Simulation summary

molybdenum (space group Im3̄m), Al-Cl complex formed by replacing two Mo atoms with one Al and one Cl, 4.15 Å pair in a 108-site cell, parent sites 4.46 Å apart, 2 host atoms common to both first shells by RPBE on rescaled r2SCAN geometries (remark: the same calculation in r2SCAN missed its lab check on indium's pairs in Cu and Ag; may not be converged with the k-mesh) => binding energy of the complex (positive if association is favoured) 0.015 eV